Computed values

crystal	space group	system	theory	nearest-neighbor distance averaged over all atoms [angstrom]	slab thickness between the outermost nuclei [angstrom]	minimum interatomic distance [angstrom]
Ba-Mg-In compound Ba6Mg2In	Fmmm, No. 69	(1 0 0)-oriented surface, 12.1 Å film	r²SCAN	3.606	9.341	3.525